Simulation summary

DFT (PBEsol) run on LaYRu4 [F-43m] finished: density of states within about 0.4 eV of the Fermi energy = 1.380 states/eV per atom
DFT (PBEsol) run on Ti2Pd5 [P-1], Zr(Ti), 1 of 8 replaced finished: density of states within about 0.4 eV of the Fermi energy = 0.711 states/eV per atom
vdW-DF-cx run on Rb2VCl5Br [I4mm], neutral interstitial vanadium, calculated in a cell of 36 atoms finished: density of states within about 0.4 eV of the Fermi energy = 0.497 states/eV per atom, spin polarization P close to the Fermi level = 99.99 %, cell spin magnetic moment = 9 μB, largest local spin magnetic moment μ_spin = 2.245 μB
vdW-DF2 run on Y2IrRh [Fm-3m], Pd substituting for Ir, 1 in 8 finished: density of states within about 0.4 eV of the Fermi energy = 0.479 states/eV per atom
DFT (PBEsol) run on Fe7Co [Pmmm], neutral V(Fe) (site 4 of 5), calculated in a cell of 32 atoms finished: density of states within about 0.4 eV of the Fermi energy = 0.928 states/eV per atom, spin polarization P close to the Fermi level = 15.92 %, cell spin magnetic moment = 68.03 μB, largest local spin magnetic moment μ_spin = 2.519 μB
rev-vdW-DF2 run on Ti3Sn [Pm-3m] finished: density of states within about 0.4 eV of the Fermi energy = 1.528 states/eV per atom
DFT (PBEsol) run on Ba3LaTa2O9 [P-3m1], Nb(Ta), 1 of 6 replaced finished: density of states within about 0.4 eV of the Fermi energy = 0.208 states/eV per atom
vdW-DF-cx run on Mg2Cu3Ge [R-3m], Al substituting for Ge, 1 in 4 finished: density of states within about 0.4 eV of the Fermi energy = 0.251 states/eV per atom
hybrid DFT (HSE06) run on L10 PtMn, Mg(Mn), 1 of 16 replaced finished: density of states within about 0.4 eV of the Fermi energy = 0.241 states/eV per atom, spin polarization P close to the Fermi level = -1.03 %, cell spin magnetic moment = 4.672 μB, largest local spin magnetic moment μ_spin = 4.418 μB
r2SCAN+SOC run on Sc2ZrAl5 [I4/mmm], neutral Zr-on-Sc antisite, 32-atom cell finished: density of states within about 0.4 eV of the Fermi energy = 0.460 states/eV per atom
DFT (PBEsol) run on CrNi3 [P4/mmm], neutral Cr-on-Ni antisite (next to 12 Ni), 36-atom cell finished: density of states within about 0.4 eV of the Fermi energy = 1.388 states/eV per atom, spin polarization P close to the Fermi level = 0.64 %, cell spin magnetic moment = 1.973 μB, largest local spin magnetic moment μ_spin = 0.963 μB
DFT (PBEsol) run on Ta5Nb3C2N2 [P3m1], neutral Nb vacancy (site 2 of 3), 48-atom cell finished: density of states within about 0.4 eV of the Fermi energy = 0.407 states/eV per atom
rVV10 run on Ti2Pt2S3Se5 [Pm] finished: density of states within about 0.4 eV of the Fermi energy = 0.309 states/eV per atom
r2SCAN+SOC run on Cu3Au-type PtCu3, Mo(Pt), 1 of 8 replaced finished: density of states within about 0.4 eV of the Fermi energy = 0.513 states/eV per atom
r2SCAN+rVV10 run on Zr3Pd4 [R-3], In substituting for Pd (site 2 of 3), 1 in 16 finished: density of states within about 0.4 eV of the Fermi energy = 0.747 states/eV per atom
vdW-DF3-opt2 run on HfSnSe2Te2 [P3m1], Br(Te) (next to 3 Hf), 1 of 8 replaced finished: density of states within about 0.4 eV of the Fermi energy = 0.350 states/eV per atom
r2SCAN+rVV10 run on TaNb14Rh [P4/mmm] finished: density of states within about 0.4 eV of the Fermi energy = 1.100 states/eV per atom
optPBE-vdW run on MgIrGe [P4/nmm], Mn substituting for Ir, 1 in 8 finished: density of states within about 0.4 eV of the Fermi energy = 0.387 states/eV per atom, spin polarization P close to the Fermi level = -0.23 %, cell spin magnetic moment = 2.315 μB, largest local spin magnetic moment μ_spin = 2.557 μB
DFT (PBEsol) run on La2Ru2Al [Immm] finished: density of states within about 0.4 eV of the Fermi energy = 0.705 states/eV per atom
DFT (r2SCAN) run on MgIn4Ga4 [I4/mmm] finished: density of states within about 0.4 eV of the Fermi energy = 0.380 states/eV per atom
HISS run on TaFe4In [F-43m] finished: density of states within about 0.4 eV of the Fermi energy = 0.422 states/eV per atom, spin polarization P close to the Fermi level = -48.93 %, largest local spin magnetic moment μ_spin = 3.015 μB
hybrid DFT (HSE06) run on Pt2GeSi [Pmc2_1], neutral V(Si) (site 1 of 2), calculated in a cell of 32 atoms finished: density of states within about 0.4 eV of the Fermi energy = 0.199 states/eV per atom
r2SCAN+D3(BJ) run on ZrTi5C6 [C2/m] finished: density of states within about 0.4 eV of the Fermi energy = 0.139 states/eV per atom
DFT (r2SCAN) run on IrSn [P-3m1], Hf(Sn), 1 of 18 replaced finished: density of states within about 0.4 eV of the Fermi energy = 0.399 states/eV per atom
hybrid DFT (HSE06) run on Hf2TaIr [P4/mmm], Pt substituting for Ir, 1 in 8 finished: density of states within about 0.4 eV of the Fermi energy = 0.626 states/eV per atom
hybrid DFT (HSE06) run on CaPdAgZn [R3m], Pt(Pd), 1 of 8 replaced finished: density of states within about 0.4 eV of the Fermi energy = 0.335 states/eV per atom
SOGGA11 run on Hf2MoGa5 [I4/mmm], neutral V(Mo), calculated in a cell of 32 atoms finished: density of states within about 0.4 eV of the Fermi energy = 0.449 states/eV per atom
DFT (r2SCAN) run on Mg4Ag3Al [P4/mmm] finished: density of states within about 0.4 eV of the Fermi energy = 0.283 states/eV per atom
DFT (r2SCAN) run on spinel Mg2VO4, Ag(Mg), 1 of 8 replaced finished: density of states within about 0.4 eV of the Fermi energy = 0.252 states/eV per atom, spin polarization P close to the Fermi level = 99.25 %, cell spin magnetic moment = 3.001 μB, largest local spin magnetic moment μ_spin = 0.918 μB
DFT (r2SCAN) run on TiNb2Ge2 [P4/mbm] finished: density of states within about 0.4 eV of the Fermi energy = 0.382 states/eV per atom
WC run on Ba4Ru3O10 [Cmce], Bi substituting for Ru (site 1 of 2), 1 in 6 finished: density of states within about 0.4 eV of the Fermi energy = 0.421 states/eV per atom, spin polarization P close to the Fermi level = -21.17 %, cell spin magnetic moment = 7.919 μB, largest local spin magnetic moment μ_spin = 1.448 μB
r2SCAN+SOC run on Pt3Cu5 [Cmmm], Cd(Cu) (site 1 of 3), 1 of 20 replaced finished: density of states within about 0.4 eV of the Fermi energy = 0.609 states/eV per atom